When AgTaO3 (perovskite type) is measured, the density is 9.244 g/cm³ (X-ray cell volume). silver tantalate (P4/mbm, no. 127) was studied in r2SCANh, where its calculated least direct gap equals 2.95 eV, its calculated band gap with spin-orbit coupling equals 2.89 eV, its density equals 9.26 g/cm³ and its energy above competing phases equals -2 meV/atom.
Ag2 Nb1 O6 Ru1 (R-3, no. 148) was studied in r2SCAN, where its largest atomic moment equals 1.32 μB, its magnetisation equals 0.00 T, its size of the spin polarisation at Fermi level equals 0.0 % and its lead of parallel spins over the best other order equals -131 meV per magnetic atom.
Within r2SCAN+rVV10, In4AsP3 (Amm2) is found to have an energy of formation of -0.35 eV/atom.
defect stannite zinc indium selenide was studied in r2SCAN, where its energy of formation equals -0.76 eV/atom.